formula & case & theory & remark & energy change on moving the solute from a substitutional site in bulk Rh to the most stable segregation site [eV] \\
\hline
Rh(Zr) Σ11 (113)/[11̄0] symmetric tilt grain boundary, fcc Rh host with Zr at the boundary & one solute atom per 0.84 nm² & r²SCAN & this method missed its lab check & -0.28 \\